Calculated properties

amorphous SiO2 with 4.1 OH per nm², HfCl4 adsorbed on a full inhibitor layer of benzotriazole (bound by benzotriazole + OH* → C6H4N3* + H2O; 2.1 per nm²), less one molecule per cell,, 1.45 nm² cell
functional: rev-vdW-DF2//r²SCAN+rVV10
remark: not checked against measurements; one patch of a glass that a learned potential made; the reference layer relaxed to a lower form; the slab has a lower form
non-dissociative adsorption energy (negative if bound): -1.15 eV

amorphous Si3N4 with 4.3 NH2 and 4.3 NH per nm², tetrakis(dimethylamido)hafnium adsorbed on a full inhibitor layer of butylamine (bound by BuNH2 → C4H11N*; 1.7 per nm²), 1.16 nm² cell
functional: optB88-vdW//r²SCAN+rVV10
remark: not checked against measurements; one patch of a glass that a learned potential made; the reference layer relaxed to a lower form; the slab has a lower form
non-dissociative adsorption energy (negative if bound): -1.40 eV

bare W(110), tetrakis(ethylmethylamido)hafnium adsorbed on a full inhibitor layer of ethanol (bound by EtOH → C2H5O* + ½ H2; 6.7 per nm²), 1.48 nm² cell
functional: r²SCAN+rVV10
remark: not checked against measurements
non-dissociative adsorption energy (negative if bound): -0.81 eV

clean (0001) facet of Ru, bis(ethylcyclopentadienyl)ruthenium adsorbed on a full inhibitor layer of chlorotrimethylsilane (bound by SiMe3Cl → SiC3H8Cl* + ½ H2; 1.9 per nm²), 1.57 nm² cell
functional: r²SCAN+rVV10
remark: not checked against measurements
non-dissociative adsorption energy (negative if bound): -1.07 eV